First-principles data

amorphous In-Ga-Zn oxide (In:Ga:Zn = 1:1:4), O atom (neighbours Zn at 1.91 Å (which has 4 O), Zn at 1.96 Å (4 O), Zn at 2.00 Å (4 O), Zn at 2.11 Å (4 O); 3.46 Å from the defect) at an O vacancy holding one H (charge +1; as H on metal; the missing O was bonded to 4 Zn; nearest metals Zn at 2.1 Å, Zn at 2.3 Å, Zn at 2.4 Å, Zn at 2.6 Å and Zn at 3.3 Å); r2SCAN (remark: such values missed their lab check; a learned potential made the glass; includes a lasting rearrangement of the glass); quadrupole coupling C_Q of ¹⁷O: 1.90 MHz; field-gradient asymmetry η: 0.20